Vacancy-mediated migration of titanium in hexagonal hafnium diboride (space group P6/mmm, #191) (on Hf's site, paired with a vacancy of Hf) was studied in optB86b-vdW on r²SCAN geometries (remark: not checked against measurements; may not be converged with the cell's size), where its vacancy–solute binding energy, positive for attraction equals 0.01 eV.
Within r2SCAN, Re migration by the vacancy mechanism in IrAl (space group Pm-3m) (on Ir's site, paired with a vacancy of Ir) (remark: not checked against measurements; the ideal crystal is unstable in this method; may not be converged with the cell's size) is found to have a vacancy–solute binding energy, positive for attraction of -0.24 eV.
Vacancy-mediated migration of osmium in cubic RuTi (space group Pm-3m, #221) (on Ti's site, paired with a vacancy of Ti) was studied in PBEsol on r²SCAN geometries (remark: not checked against measurements; may not be converged with the cell's size), where its vacancy–solute binding energy, positive for attraction equals 0.18 eV.
Within PBEsol on r²SCAN geometries, vacancy-mediated migration of germanium in hexagonal Ti₂AlC (space group P6₃/mmc, #194) (on Al's site, paired with a vacancy of Al) (remark: not checked against measurements) is found to have a vacancy–solute binding energy, positive for attraction of 0.13 eV.
Vacancy-mediated migration of cadmium in orthorhombic iridium monosilicide (space group Pnma, #62) (on Si's site, paired with a vacancy of Si, axes b < a < c) was studied in r2SCAN (remark: not checked against measurements), where its vacancy–solute binding energy, positive for attraction equals 0.51 eV.
Within RPBE on r²SCAN geometries, vacancy-mediated migration of sodium in orthorhombic dinickel silicide (space group Pnma, #62) (on Ni's site, paired with a vacancy of Ni, axes b < a < c) (remark: not checked against measurements) is found to have a vacancy–solute binding energy, positive for attraction of 0.29 eV.
Within RPBE on r²SCAN geometries, vacancy-mediated migration of rhenium in cubic platinum dialuminide (space group Fm-3m, #225) (on Al's site, paired with a vacancy of Al) (remark: not checked against measurements; a structure wasn't relaxed in its final electronic state) is found to have a vacancy–solute binding energy, positive for attraction of 0.53 eV.
Within r2SCAN, Mn migration by the vacancy mechanism in Ru2Al3 (space group I4/mmm) (on Al's site, paired with a vacancy of Al) (remark: not checked against measurements) is found to have a vacancy–solute binding energy, positive for attraction of -0.02 eV.
Cr migration by the vacancy mechanism in Ni3Si (space group Pm-3m) (on Ni's site, paired with a vacancy of Ni) was studied in PBEsol on r²SCAN geometries (remark: not checked against measurements), where its vacancy–solute binding energy, positive for attraction equals 0.00 eV.
La migration by the vacancy mechanism in OsAl (space group Pm-3m) (starting from La on Os's site and a vacancy of Os, whose lowest pair has La moved to Al's site) was studied in optB86b-vdW on r²SCAN geometries (remark: not checked against measurements; the host rearranges differently round the pair and the lone vacancy), where its vacancy–solute binding energy, positive for attraction equals 0.46 eV.
Vacancy-mediated migration of hafnium in tetragonal Nb₄N₃ (space group I4/mmm, #139) (on Nb's site, paired with a vacancy of Nb) was studied in RPBE on r²SCAN geometries (remark: not checked against measurements), where its vacancy–solute binding energy, positive for attraction equals 0.09 eV.
Within RPBE on r²SCAN geometries, vacancy-mediated migration of chromium in hexagonal tungsten carbide (space group P-6m2, #187) (on W's site, paired with a vacancy of W) (remark: not checked against measurements) is found to have a vacancy–solute binding energy, positive for attraction of 0.06 eV.